| compound | case | method | remark | band position (harmonic approximation) [cm-1] | harmonic vibrational frequency upon H-to-D isotopic substitution [cm-1] |
|---|---|---|---|---|---|
| α-cristobalite SiO$_2$(101) with a single-silanol density of 4.9 nm⁻² | band of the O-H stretch of hydrogen-bonded OH bonded to Si (mixed with the antisymmetric C-H stretch of CH3 bonded to N; C-H stretch of CH3 bonded to N; the lower in wavenumber of 2 such; one mode per cell) at the reacting site after the step O-H* + Mo(NMe2)4 → O-Mo(NMe2)3* + HNMe2, 1.6 nm² cell | r2SCAN+rVV10 | such values missed their lab check in r2SCAN+rVV10; the product may have lower forms | 3015 | 2209 |